compound; symmetry; theory; result
RbKMoSe4; P21/m; r2SCAN+rVV10; "magnitude of the K quadrupole coupling constant 1.69 MHz; max. NQR freq. (K) 0.913 MHz; V_zz at the Mo nucleus 1.53 ×10²¹ V/m²; asymmetry parameter of the electric field gradient at Mo 0.71; magnitude of the Mo quadrupole coupling constant 0.812 MHz; max. NQR freq. (Mo) 0.225 MHz"
monoclinic Li₃Se₆Sr₂U; C2/m, no. 12; r2SCAN+rVV10; heat of formation -1.7 eV atom⁻¹
monoclinic Cu₂IrLa₈; C2/m, no. 12; r2SCAN; density of states at the Fermi level 0.81 per eV per atom
tetragonal Hf₂InRu₃; P4/mmm, no. 123; r2SCAN; "unscreened plasma energy of the conduction electrons 4.61 eV; lowest plasmon energy 12.88 eV; solar absorptance α_s (opaque) 51 %; luminous transmittance of a 10 nm thick film 23 %; spectral width of the indefinite-permittivity range 0.00 eV; mean ε2 over 800–2500 nm (interband only, no Drude term) 11"